Q: What does HSE06 give for the BaSr₄Ca(110) surface in #123 (6.7 Å thick film) (remark: doubtful: the cells may differ in a second way, such as a distortion that only some of them made, so their differences needn't come from the stated change)?
A: The workfunction is 2.48 eV.

Q: What does AM05 give for the (100) surface of Au6CuIn2 in P42/mnm (8.8 Å film)?
A: The workfunction is 4.28 eV.

Q: What does HSE06 give for the ordered Ta₀.₂₅Nb₀.₇₅Ru(110) surface in #123 (10.7 Å thick film)?
A: The workfunction is 4.58 eV.

Task: estimate the OFR2 result for the (10-10) surface of Ca2Mg3Zn in P63/mmc (10.6 Å film).
Answer: workfunction 3.15 eV

Q: What does HSE06 give for the CoCuAl₃(112̄0) surface in #160 (4.1 Å thick film)?
A: The workfunction is 4.31 eV.

Q: What does r2SCAN+D3(BJ)-ATM give for the ZrPd₂Al₅(100) surface in #139 (8.2 Å thick film)?
A: The workfunction is 4.55 eV.

Q: What does HSE06 give for the Au₄AgSn(100) surface in #12 (9.6 Å thick film)?
A: The workfunction is 4.78 eV.

Q: What does HSE06 give for the YIrZn(100) surface in #63 (6.2 Å thick film)?
A: The workfunction is 3.52 eV.

Q: What does r2SCAN give for the (110) surface of Y4HfN5 in I4/m (10.7 Å film)?
A: The workfunction is 1.83 eV.

Task: estimate the PBEsol result for the Y₂Ni₃(110) surface in #64 (8.8 Å thick film).
Answer: workfunction 3.46 eV

Task: estimate the r2SCAN result for the (010) surface of Mn2Rh3Ge in Cmmm (19.2 Å film).
Answer: workfunction 4.61 eV

Q: What does LDA give for the LaYNiCu(010) surface in #38 (7.5 Å thick film)?
A: The workfunction is 3.25 eV.

Task: estimate the LDA result for a (10-10) film of K2AlF6 (about 10 Å thick (on the ordered crystal's own axes), with Rb for the outermost K).
Answer: workfunction 7.47 eV

Task: estimate the r2SCAN result for the ZrV₂B₂(100) surface in #139 (5.1 Å thick film) (remark: doubtful).
Answer: workfunction 3.92 eV

Q: What does HISS give for the HfNiAuAl(101̄0) surface in #164 (7.3 Å thick film)?
A: The workfunction is 4.05 eV.

Task: estimate the PBEsol result for the Zr₄Co(010) surface in #72 (12.6 Å thick film).
Answer: workfunction 3.52 eV

Q: What does r2SCAN give for the Ca₄Pt₃(101̄1) surface in #166 (12.4 Å thick film)?
A: The workfunction is 2.61 eV.

Task: estimate the TASK result for the Ir₂Rh(001) surface in #141 (17.2 Å thick film).
Answer: workfunction 5.05 eV

Q: What does LDA give for the (100) surface of Ti6CoCu in I4/mmm (10.5 Å film)?
A: The workfunction is 3.55 eV.

Task: estimate the PBEsol result for the (110) surface of AuSn5P4 in I4/mmm (11.1 Å film).
Answer: workfunction 4.52 eV

Q: What does MS0 give for the Ti₃MoIr(001) surface in #63 (8.8 Å thick film)?
A: The workfunction is 4.51 eV.

Q: What does SOGGA give for a (0001) film of Pd3Cu (about 9 Å thick, with Zn for the outermost Cu)?
A: The workfunction is 5.02 eV.

Q: What does PBEsol give for the CaNiPN(100) surface in #129 (5.4 Å thick film)?
A: The workfunction is 3.33 eV.

Task: estimate the PBEsol result for the Pd₄Ni₂Ge₂Si(010) surface in #38 (5.4 Å thick film).
Answer: workfunction 4.72 eV